First-principles data

## V4W4Mo3 (C2/m)
r2SCAN results
mean V Bader volume: 10.9 Å3
mean W Bader volume: 17.7 Å3
mean Mo Bader volume: 16.4 Å3

## Ca2RhNbO6 (P21/c)
r2SCAN results
mean Ca Bader volume: 11.4 Å3
mean Rh Bader volume: 11.6 Å3
mean Nb Bader volume: 8.8 Å3
mean O Bader volume: 12.3 Å3

## ZnFe2O4 (P3m1)
r²SCAN+U results
mean Zn Bader volume: 10.4 Å3
mean Fe Bader volume: 7.7 Å3
mean O Bader volume: 12.4 Å3

## Ba2Cu(PO4)2 (C2/m)
r²SCAN+U results
mean Ba Bader volume: 24.7 Å3
mean Cu Bader volume: 13.4 Å3
mean P Bader volume: 2.8 Å3
mean O Bader volume: 16.2 Å3

## Mg2CoF6 (R3)
r²SCAN+U results
mean Mg Bader volume: 4.5 Å3
mean Co Bader volume: 9.3 Å3
mean F Bader volume: 14.8 Å3

## La2YIr9 (R-3m)
r2SCAN results
mean La Bader volume: 18.9 Å3
mean Y Bader volume: 14.5 Å3
mean Ir Bader volume: 18.5 Å3

## Li2ZnS2 (P3m1)
r2SCAN results
mean Li Bader volume: 3.6 Å3
mean Zn Bader volume: 13.3 Å3
mean S Bader volume: 31.1 Å3

## KScTe2O8 (C2/c)
r2SCAN results
mean K Bader volume: 16.9 Å3
mean Sc Bader volume: 8.8 Å3
mean Te Bader volume: 8.7 Å3
mean O Bader volume: 13.1 Å3